When the fcc Rh Σ3(111)[1-10] symmetric tilt GB (coherent twin) with F solute (substituted for Rh, areal solute concentration 3.2 atoms/nm²) is calculated with DFT-r2SCAN, the shortest F-Rh distance is 2.31 Å, the Bader charge of the F solute is -0.69 e and the expansion normal to the boundary, relative to the clean one is -0.04 Å.